Task: estimate the DFT (r2SCAN) result for Ga-site Sn at the As core of the vacancy-type Frank partial dislocation in GaAs (No. 216) (partial with b = 1/3⟨111⟩ bounding a (111) stacking fault, ξ ∥ ⟨110⟩, lowest-energy core of those found, 1 defect per 16.0 Å of line length) (remark: not checked against measurements; includes the potential of a charged line, which depends on the cell).
Answer: transition level above the bulk valence band (+1/-1, at the core) 0.66 eV